First-principles data

(Si, Ce)-codoped t-ZrO<sub>2</sub> (P42/nmc) with dopants on 3.12% and 3.12% of cation sites, respectively, 0 GPa, Zr<sub>30</sub>SiCeO<sub>64</sub> quasirandom supercell, single configuration; r²SCAN+rVV10; ECN(Si): 4.0; mean interatomic distance from Si to its bonded neighbors: 1.676 Å; ECN(Zr): 6.6; mean interatomic distance from Zr to its bonded neighbors: 2.151 Å; ECN(Ce): 7.7; mean interatomic distance from Ce to its bonded neighbors: 2.298 Å